{"compound": "LiCu₃TiTe₄", "space_group": "P4̄3m, #215", "system": "Cd substitutional on Li (Cd_Li), 1 in 4", "method": "HISS", "calculated highest occupied to lowest unoccupied eigenvalue gap [eV]": 0.765, "total spin moment per cell [μ_B]": 1, "maximum atom-resolved spin moment [μ_B]": 0.367}